Compound & Case & Theory & Remark & Result \\
\hline
nitrogen on the oxygen sublattice at the 90-degree head-to-tail (011) domain wall in Pca21-phase Hf$_{0.5}$Zr$_{0.5}$O$_{2}$ & a twin that exchanges b and c, by the operation (a,c,b), cations ordered in planes that alternate along a, charge -1, defect at (0.25, 0.75, 0.75) of the non-polar parent's cell, 3-fold O site, one defect per 75 Å² of wall & r²SCAN on r²SCAN+rVV10 geometries & not checked against measurements; the periodic cell distorts the wall's potential step; the wall slides freely from some places; uncorrected for its images' field, which can attract the wall & binding energy to the wall (positive if they attract) 0.103 eV \\
C on the N site at the 180° domain boundary on the (10-10) plane in wurtzite AlN & the zigzag inversion boundary IDB*, at -2% biaxial strain across the polar axis, charge -1, one defect per 92 Å² of wall & LDA on r²SCAN+rVV10 geometries & not checked against measurements; uncorrected for its images' field, which can attract the wall & binding energy to the wall (positive if they attract) 0.032 eV; size of its energy difference between the two domains 0.000 eV \\